DFT results

The Sn$_{\mathrm{Cd}}$ defect in wurtzite CdS (No. 186) was studied in DFT-HSE06, where its distance from the Sn atom to its nearest neighbour, S (charge +2) equals 2.42 Å, its displacement of the Sn atom from the lattice site (charge +2) equals 0.02 Å, its distance from the Sn atom to its nearest neighbour, S (charge +1) equals 2.56 Å and its displacement of the Sn atom from the lattice site (charge +1) equals 0.01 Å.